Calculations on gaseous SiH3Br (name: bromosilane) with binary-encounter-Bethe (BEB) theory on G0W0 levels//ωB97X-D3(BJ) (remark: not checked against measurements) yield a total ionisation cross section σ_ion for 12 eV electrons of 0.273 Å², a total ionisation cross section σ_ion for 15 eV electrons of 1.54 Å², a total ionisation cross section σ_ion for 20 eV electrons of 3.88 Å², a total ionisation cross section σ_ion for 30 eV electrons of 6.82 Å², a total ionisation cross section σ_ion for 50 eV electrons of 8.65 Å² and a total ionisation cross section σ_ion for 70 eV electrons of 8.70 Å².

With DD-PBE0 on HSE06 geometries, we obtain for a B–S defect pair (BSi–SC) in 4H-SiC (4H polytype, charge 0, spin 1/2, on the hexagonal site of C and the hexagonal site of Si, about Cs symmetry, nucleus: B with 3 C at 1.69 Å and 1 S at 2.09 Å, part of the defect, 3.61 Å from the atom with the most spin) (remark: the cell is far too small for this state; sensitive to the k-mesh) an isotropic ¹¹B hyperfine coupling constant of 0.21 MHz, a dipolar hyperfine coupling T of ¹¹B (A∥ = a_iso + 2T) of 0.14 MHz, a nuclear quadrupole coupling constant of ¹¹B of 2.85 MHz and a Voronoi atomic spin population ρ of 0.001 electrons.

Calculations on the band of the Si-O stretch of OH bonded to Si (mixed with the motion of the slab's own bonds; the lower in wavenumber of 2 such; one mode per cell) at the reacting site after the step O-Ru(C5H5)* + H2O → O-Ru(OH)* + CpH (earlier: RuCp2 binds at O-H and loses Cp as CpH) on alpha-cristobalite SiO2 (101) surface carrying 4.9 × 10¹⁴ single silanols/cm² (simulation cell of 1.6 nm²) with r²SCAN+rVV10 (remark: not checked against measurements; the product may have lower forms) yield an IIR per cell (E ⊥ surface) of 1.4 km/mol.

Calculations on the reaction C2H4(g) → C2H4* (addition to dangling bonds; one C atom bonds to each site) at two top atoms that face each other across a trough (bare C and bare C) on otherwise H-passivated C(110) diamond surface (surface supercell of 1.07 nm²) with transition-state theory on ωB97M-V//r²SCAN+rVV10 (remark: r2SCAN+rVV10 missed its lab check on barriers) yield a base-10 logarithm of the per-site rate (s⁻¹, per free site) of barrier crossing from the gas at 1 Torr and 700 °C of 0.4, a base-10 logarithm of the per-site rate (s⁻¹, per free site) of barrier crossing from the gas at 1 Torr and 900 °C of 0.8 and a base-10 logarithm of the per-site rate (s⁻¹, per free site) of barrier crossing from the gas at 1 Torr and 1100 °C of 1.1.

Calculations on the reaction Ru(cymene)(chd)* → Ru(chd)* + cymene* on Ru(10-15) precovered with 5.9 NH per nm² (1.69 nm² cell, chd: 1,3-cyclohexadiene, cymene: p-cymene) with harmonic transition-state theory on rev-vdW-DF2 (remark: this method missed its lab check on clean surfaces' barriers; the layer rearranges into a higher form than its reference, and a lower one may exist; an adsorbate's ring lies on the surface, and has nearly left its metal; an adsorbed state may be short-lived; the barrier may be far too high, as the path may not begin at the reactant's lowest pose; the search may have missed a lower arrangement of the layer; may be too fast, as any rise to the separated fragments isn't counted) yield a log10 of the rate constant of the forward reaction in s⁻¹ at 200 °C of 0.6, a log10 of the rate constant of the forward reaction in s⁻¹ at 300 °C of 2.8 and a log10 of the rate constant of the forward reaction in s⁻¹ at 400 °C of 4.3.

With rev-vdW-DF2, we obtain for Hf/ZrN(100) (single adatom, bare surface) (remark: the same calculation in r2SCAN+rVV10 missed its lab check on metal adatoms; the program warned about an electronic state) an E_ads (vs. isolated atom, negative = bound) of -4.106 eV.

With PBEsol on rescaled r²SCAN geometries, we obtain for an excess oxygen atom in a-Ru50Ti50 (mean over sampled cells, zero-point vibrations neglected) (remark: not checked against measurements; for H in metallic glasses such barriers are mostly above the measured ones; a learned potential made the glass) an Ea,perm (per atom, vs. triplet O2 gas) of -2.54 eV and an Ea for diffusion of 1.74 eV.

Calculations on a single Co adatom on Cu(110) with transition-state theory on PBEsol with r²SCAN+rVV10's prefactor (remark: the same calculation in r2SCAN+rVV10 missed its lab check on barriers; the adatom is metastable, as it's lower once it enters or rearranges the surface; the prefactor is assumed, and may be tenfold off) yield a site-to-site jump frequency per path along the easiest direction at 25 °C of 3.6e+06 s⁻¹, a site-to-site jump frequency per path along the easiest direction at 100 °C of 5.9e+07 s⁻¹, a site-to-site jump frequency per path along the easiest direction at 250 °C of 1.4e+09 s⁻¹ and a site-to-site jump frequency per path along the easiest direction at 400 °C of 8.6e+09 s⁻¹.

With r²SCAN, we obtain for an In atom (bonded to 5 O; to 6 O without the defect; 2.05 Å from the defect) at an O vacancy holding one H (charge -1; as H on metal; the missing O was bonded to 3 In and 1 Zn; nearest metals In at 2.1 Å, In at 2.1 Å, In at 2.4 Å, Zn at 2.4 Å and Zn at 3.0 Å) in amorphous InGaZnO4 (remark: not checked against measurements; a learned potential made the glass; it may ionize in a larger cell; metals trap two of the electrons, and in HSE06 such forms are almost never as stable as charge +1; without the cell's charged background, about 0.2 eV higher per unit of positive charge; with the core hole its sign may differ) an initial-state contribution to the In 1s binding energy shift from the average over In atoms in the defect-free film of 0.02 eV and an initial-state In 1s core-level shift (CLS) from the same atom's binding energy in the pristine structure of 0.34 eV.

With LAK on r²SCAN geometries, we obtain for an O atom (bonded to 2 In and 1 Zn; 3.72 Å from the defect) at interstitial H (charge -1; as a hydroxyl; nearest metals Zn at 2.5 Å, Zn at 2.6 Å, Zn at 2.6 Å, In at 2.7 Å and In at 2.8 Å) in a-In-Zn-O (cation ratio In:Zn = 2:1) (remark: such values missed their lab check; a learned potential made the glass; it may ionize in a larger cell; metals trap two of the electrons, and in HSE06 such forms are almost never as stable as charge +1) a C_Q(¹⁷O) of 4.63 MHz.

With detailed balance with unit sticking on optB88-vdW//rev-vdW-DF2, we obtain for the SiI3CH3 adsorbate on the Si/Ti-terminated Ti5Si3(0001) facet (remark: the same calculation in rev-vdW-DF2 missed its lab check on binding energies; the program warned about an electronic state; some starts fell apart, so it may be short-lived) a log10 k_des(200 °C) in s⁻¹ of -1.5, a log10 k_des(300 °C) in s⁻¹ of 1.7 and a log10 k_des(400 °C) in s⁻¹ of 3.9.

With r²SCAN molecular dynamics, we obtain for the recoil ejection of Mo from the surface of uncovered Mo(100) substrate (single trajectory, 8.699 eV given to the Mo atom on top of the slab (9 Mo-Mo bonds to the surface), directed 25° off the outward normal along a random unobstructed azimuth, 0.79 nm² lateral cell, 0 K) a pull-back force on Mo at 148.22 fs of 0.89 eV/Å, a pull-back force on Mo at 186.66 fs of 0.61 eV/Å and a pull-back force on Mo at 235.38 fs of 0.35 eV/Å.

With r²SCAN, we obtain for a Ga atom (bonded to 4 O; to 5 O without the defect; 2.77 Å from the defect) at interstitial H (charge -1; as H on metal; nearest metals Ga at 1.6 Å, Zn at 2.4 Å, Ga at 2.8 Å, Zn at 2.9 Å and Ga at 3.0 Å) in amorphous In-Ga-Zn oxide (In:Ga:Zn = 1:4:1) (remark: such values missed their lab check; a learned potential made the glass; usually not the lowest form at this charge) a ⁷¹Ga quadrupolar coupling constant C_Q of -18.1 MHz and an EFG asymmetry parameter η of 0.88.

With G0W0@ωB97X-D3(BJ)//ωB97X-D3(BJ), we obtain for gaseous Zr(CH2Ph)Cl3 (name: (benzyl)trichlorozirconium) (remark: not checked against measurements) an IE of occupied level 13, numbered from the top with degenerate levels merged of 13.9 eV, an IE of occupied level 14, numbered from the top with degenerate levels merged of 14.0 eV, an IE of occupied level 15, numbered from the top with degenerate levels merged of 14.7 eV, an IE of occupied level 16, numbered from the top with degenerate levels merged of 15.2 eV, an IE of occupied level 17, numbered from the top with degenerate levels merged of 16.2 eV and an IE of occupied level 18, numbered from the top with degenerate levels merged of 17.7 eV.

Calculations on P at the Σ3 (112)[1-10] symmetric tilt grain boundary of bcc W (one solute per 0.74 nm² of boundary area) with r²SCAN (remark: not checked against measurements) yield a ΔE_seg,FS from substitutional bulk W, solute in as-cleaved position, negative if bound of -3.62 eV.

Calculations on Al(CH3)Cl2 adsorbed on the Co(0001) surface with detailed balance with unit sticking on rev-vdW-DF2 (remark: this method missed its lab check on binding energies; a bond is so stretched that an adsorbate may be little more than its pieces; some starts fell apart, so it may be short-lived) yield a log10 k_des(200 °C) in s⁻¹ of -2.3, a log10 k_des(300 °C) in s⁻¹ of 1.0 and a log10 k_des(400 °C) in s⁻¹ of 3.2.